Simulation summary

Formula	Space group	System	Theory	Result
(NH$_4$)$_2$C$_2$O$_4$·H$_2$O	Pba2	-	derived from HSE06, and from the study of self-trapping (r2SCAN+rVV10, with the carrier's self-interaction removed), with any spin-orbit correction	calculated separation of the self-trapped hole level from the CBM (any SOC correction included in the gap) 1.30 eV
MgPd$_4$	P2$_1$3	-	RPBE	E$_{ad}$ of H using RPBE -0.46 eV
CsCa$_3$SiAs	P$\bar{4}$2$_1$m	-	r2SCAN	mass density 2.92 g cm⁻³; formation energy with respect to competing phases 60 meV per atom; atomization energy per atom 3.16 eV/atom
cubic scandium mononitride	-	(100) surface	r2SCAN	specific surface energy 1.36 J/m²
ZrSn$_2$	Fddd	-	r2SCAN	cell volume per atom 22.8 Å3/atom
CuAsTe	P2$_1$3	-	r2SCAN	formation energy from the elements 0.07 eV/atom
Ba$_2$CoNbO$_6$	I4/mmm	-	r2SCAN	mass density 6.50 g cm⁻³; formation energy with respect to competing phases 55 meV per atom; atomization energy per atom 5.91 eV/atom
Al$_4$RhF$_{15}$	R$\bar{3}$	(11$\bar{2}$0) surface	r2SCAN	adsorption energy of CO calculated with this run's functional -2.69 eV; bond length of adsorbed CO 1.126 Å
LiNb8O10	Pmmm	-	r2SCAN	formation energy from the elements -2.33 eV/atom
K3MoO5	I4/mmm	-	r2SCAN	cell volume per atom 19.9 Å3/atom
Li8Ga2As2S3	P-3m1	-	r2SCAN	rigidity modulus 37 GPa; Young's modulus 87 GPa
LiVO$_2$(OH)$_2$	C2	-	r2SCAN+rVV10	calculated bandgap energy 3.96 eV